First-principles data

Sr2PdPtPb6 [Amm2], on the lattice of Sr2PdPtSn6; optB88-vdW; DOS near EF (about ±0.2 eV) 0.344 states/eV per atom
monoclinic BaSr₃AsSe₂I [Pm]; MS2 (remark: doubtful: it includes the strain energy of another functional's geometry); formation enthalpy -1.83 eV atom⁻¹